DFT results

r²SCAN gives MnP-type palladium monosilicide (biaxially strained by +1.6% in the (010) plane) an electronic DOS in a window of about ±0.2 eV centered on the Fermi energy of 0.252 states/eV per atom.
LDA gives Ti4HfCN4 in R3m, #160 an electronic DOS in a window of about ±0.2 eV centered on the Fermi energy of 0.357 states/eV per atom.
GFN1-xTB (tight binding) predicts that SbB3N4 in Imm2, #44 (in the AlB3N4 lattice) (remark: doubtful: it relaxed to a cell whose proportions differ from the given one's by over 8%) has an electronic DOS in a window of about ±0.2 eV centered on the Fermi energy of 0.460 states/eV per atom.
PBEsol gives Hf2Cr3CN4 in R-3m, #166 (in the Hf2Ti3CN4 lattice) an electronic DOS in a window of about ±0.2 eV centered on the Fermi energy of 0.508 states/eV per atom, an electron spin polarization in an energy window around EF of 46.96 % and a largest on-site spin moment of 2.649 Bohr magnetons.
revTPSS gives HfZrVN3 in P3m1, #156 (remark: doubtful) an electronic DOS in a window of about ±0.2 eV centered on the Fermi energy of 0.505 states/eV per atom.
PBE predicts that W3MoC4 in Amm2 (+2.25% uniaxial strain along [100]) has an electronic DOS in a window of about ±0.2 eV centered on the Fermi energy of 0.171 states/eV per atom, a strain energy of 9.077 meV/atom and a uniaxial stress σ (positive in tension) of 12.66 GPa.
PBE predicts that RuRhCo2 in Cmmm, #65 (biaxially strained by +0.8% in the (001) plane) has an electronic DOS in a window of about ±0.2 eV centered on the Fermi energy of 1.349 states/eV per atom, an average electron speed at the Fermi level of 3.573 10⁵ m/s, an electron spin polarization in an energy window around EF of -2.83 % and a largest on-site spin moment of 0.959 Bohr magnetons.
vdW-DF-C09 predicts that B2 MgAg in Pm-3m, #221 (pressure: 8 GPa) has an electronic DOS in a window of about ±0.2 eV centered on the Fermi energy of 0.256 states/eV per atom and an average electron speed at the Fermi level of 13.67 10⁵ m/s.
r2SCAN+D3(BJ) predicts that Hf2TiSe4Te2 in P3m1, #156 (in the Hf2ZrSe4Te2 lattice) has an electronic DOS in a window of about ±0.2 eV centered on the Fermi energy of 0.263 states/eV per atom.
PBEsol gives C2GeSi5 in Cm, #8 an electronic DOS in a window of about ±0.2 eV centered on the Fermi energy of 0.279 states/eV per atom.
WC gives LaRu2P2 in I4/mmm, #139 (biaxially strained by +2.4% in the (110) plane) an electronic DOS in a window of about ±0.2 eV centered on the Fermi energy of 0.522 states/eV per atom, a strain energy of 16.18 meV/atom and an avg. in-plane stress (+ = tension) of 5.912 GPa.
PBE gives MnCo6Pt in P4/mmm (+1.5% biaxial strain in the (100) plane, other dimensions held) (remark: doubtful: the average over energy may be far from the value at the Fermi level itself, and can even change the other way) an electronic DOS in a window of about ±0.2 eV centered on the Fermi energy of 1.512 states/eV per atom and an electron spin polarization in an energy window around EF of -26.90 %.
BLYP gives HfTi2VSi4 in Pmmm an electronic DOS in a window of about ±0.2 eV centered on the Fermi energy of 0.611 states/eV per atom.
PBE predicts that RuCoNi3Al5 in Amm2, #38 has an electronic DOS in a window of about ±0.2 eV centered on the Fermi energy of 0.467 states/eV per atom, an electron spin polarization in an energy window around EF of -4.65 % and a largest on-site spin moment of 0.634 Bohr magnetons.
PBE predicts that TaPtS4 in P2/m, #10 has an electronic DOS in a window of about ±0.2 eV centered on the Fermi energy of 0.553 states/eV per atom.
PBE gives IrAg2Ni in Pmm2 (at 12 GPa) an electronic DOS in a window of about ±0.2 eV centered on the Fermi energy of 0.889 states/eV per atom.
PBEsol predicts that an isolated sheet of VSn2PtS8 (in-plane εxx = εyy = +0.8%) has an electronic DOS in a window of about ±0.2 eV centered on the Fermi energy of 0.256 states/eV per atom, an electron spin polarization in an energy window around EF of 99.42 %, a largest on-site spin moment of 1.158 Bohr magnetons, a strain energy of 1.325 meV/atom and a mean in-plane 2D stress (positive = tensile) of 0.693 N/m.
PW91 gives CoNiSi4 in R-3m (+3% uniaxial strain along [0001]) an electronic DOS in a window of about ±0.2 eV centered on the Fermi energy of 0.188 states/eV per atom, a strain energy of 7.680 meV/atom and a uniaxial stress σ (positive in tension) of 5.820 GPa.
rev-vdW-DF2 gives ScHfNi4 in F-43m, #216 an electronic DOS in a window of about ±0.2 eV centered on the Fermi energy of 0.669 states/eV per atom.
PBE gives HfZr in P-6m2 (+1% biaxial strain in the (0001) plane) an electronic DOS in a window of about ±0.2 eV centered on the Fermi energy of 0.882 states/eV per atom and an average electron speed at the Fermi level of 3.132 10⁵ m/s.
LDA gives MoAsI in P-6m2, #187 an electronic DOS in a window of about ±0.2 eV centered on the Fermi energy of 0.810 states/eV per atom.
PBEsol gives TiMo2Si6 in C222 (+3% shear strain between [010] and [001]) an electronic DOS in a window of about ±0.2 eV centered on the Fermi energy of 0.393 states/eV per atom, a strain energy of 5.501 meV/atom and a shear stress τ of 4.323 GPa.
AM05 gives TaNbC2 in P-6m2 an electronic DOS in a window of about ±0.2 eV centered on the Fermi energy of 0.421 states/eV per atom and an average electron speed at the Fermi level of 6.327 10⁵ m/s.
PBEsol+D3(BJ) predicts that SnZnTe2 in R-3m, #166 (pressure: 1 GPa) has an electronic DOS in a window of about ±0.2 eV centered on the Fermi energy of 0.324 states/eV per atom and an average electron speed at the Fermi level of 8.156 10⁵ m/s.